First-principles data

compound	system	method	remark	result
an As vacancy near the interface of Al2O3 on In-terminated InAs(001)	8.2 Å into the InAs from interface 2, the lower cation-terminated (001) face of InAs against Al2O3, at a site bonded to 4 In	HISS	one site in one model; one charge is only metastable; a charge may be bound only by the small cell; the same calculation in HSE06 missed its lab check	trap energy E_T − E_V for the -1/-2 transition, with respect to the InAs valence band 1.40 eV
an In vacancy near the interface of HfO2 on In-terminated InAs(001)	3.5 Å into the InAs from interface 2, the lower cation-terminated (001) face of InAs against HfO2, at a site bonded to 4 As	TASK	one site in one model; one charge is only metastable; not converged with the cell's size; the same calculation in HSE06 missed its lab check	trap energy E_T − E_V for the 0/-1 transition, with respect to the InAs valence band -0.08 eV; trap energy E_T − E_V for the -1/-2 transition, with respect to the InAs valence band 0.69 eV